r2SCAN gives a primary N recoil in Si3N4 (β-Si3N4, site on a C_3 axis, CN = 3 (Si), 182-atom cell, T = 0 K, E_PKA = 14.3 eV, initial velocity ≈3° off [-1010], 50° from a PKA→neighbor bond, impact parameter b = 1.3 Å to Si at 1.1 Å along the path, one MD run) (remark: not checked against measurements) a max. PE over trajectory frames (perfect lattice taken as zero) of 12.37 eV.
RPBE on r2SCAN geometries predicts that a primary Si recoil in SiGe (F-43m) (one 22.6 eV recoil event along [1 1 0.17] in a 144-atom cell at 0 K, 4-fold coordinated by Ge, launched 28° from the vector to a bonded neighbour, initial line of flight passing 0.5 Å from the Si atom 3.9 Å ahead) (remark: not checked against measurements) has a max. PE over trajectory frames (perfect lattice taken as zero) of 15.28 eV.
RPBE on r2SCAN geometries gives a primary Si recoil in Si (Fd-3m) (single 14.3 eV recoil event, 4 Si nearest neighbours, 144-atom supercell at 0 K, initial velocity ~3° from [110] and 37° from the vector to one of those neighbours, aimed to miss the Si atom 3.8 Å ahead by 0.2 Å) (remark: not checked against measurements) a max. PE over trajectory frames (perfect lattice taken as zero) of 11.12 eV.
r2SCAN molecular dynamics predicts that a primary Al recoil in Al2O3 (corundum-type, 6-fold O coordination, 190-atom cell, T = 0 K, single 39.1 eV recoil event along [0.57 0.43 -1 -0.31], 3° from the vector to a bonded neighbor, aimed to pass 0.1 Å from the O atom 1.9 Å ahead) has an excess potential energy over the defect-free crystal at t = 36.37 fs of 24.80 eV, an excess potential energy over the defect-free crystal at t = 53.55 fs of 25.61 eV, an excess potential energy over the defect-free crystal at t = 81.15 fs of 25.39 eV, an excess potential energy over the defect-free crystal at t = 122.17 fs of 22.33 eV and an excess potential energy over the defect-free crystal at t = 181.43 fs of 22.07 eV.
PBEsol on r2SCAN geometries predicts that a primary N recoil in AlN (P63mc) (wurtzite, coordinated by 4 Al, 192-atom supercell at 0 K, recoil direction about 3° from [11-20] and 38° from the direction to a bonded neighbor, impact parameter 0.2 Å with the N atom 3.1 Å ahead, single trajectory at a recoil energy of 20.6 eV) (remark: not checked against measurements) has a max. PE over trajectory frames (perfect lattice taken as zero) of 15.58 eV.
RPBE on r2SCAN geometries gives a primary Si recoil in SiC (P63mc) (polytype 4H, site: one of the inequivalent positions, coordination: 4 C, cell: 192 atoms at 0 K, recoil direction: [1 -0.01 -0.99 -0.23], angle to bonded-neighbor direction: 4°, impact parameter: 0.1 Å to C lying 1.9 Å ahead, recoil energy: 20.6 eV, one run) (remark: not checked against measurements) a max. PE over trajectory frames (perfect lattice taken as zero) of 16.24 eV.